Calculated properties

BH3 adsorbed on monolayer MoS2 (freestanding), coverage 0.72 × 10¹⁴ cm⁻², molecular state by HSE06-D3//r2SCAN+rVV10 (remark: not checked against measurements) → adsorption energy relative to ½ B2H6 0.18 eV
AlMe2Cl adsorbed on fluorinated anatase TiO2(001), with 4.7 terminal F per nm², coverage 0.78 × 10¹⁴ cm⁻², molecular state by HSE06-D3//r2SCAN+rVV10 (remark: not checked against measurements; the real surface's reconstruction is left out) → adsorption energy relative to ½ [AlMe2Cl]2 -0.85 eV
AlMe2Cl adsorbed on α-quartz SiO2(10-10) with 7.6 vicinal silanols per nm², coverage 0.76 × 10¹⁴ cm⁻², molecular state by RPBE-D3//r2SCAN+rVV10 (remark: the same calculation in r2SCAN+rVV10 missed its lab check) → adsorption energy relative to ½ [AlMe2Cl]2 -0.54 eV
bare GaAs(110), reaction As2(g) → As2* (adsorption of a growth species), surface supercell of 1.35 nm² by rev-vdW-DF2//r2SCAN+rVV10 (remark: not checked against measurements) → energy of the adsorbed system relative to the separated surface and adsorbate -1.19 eV